Calculated properties

PBEsol gives Hf2ZrNi4Ge2Si2 (Immm) a heat of formation of -0.89 eV per atom.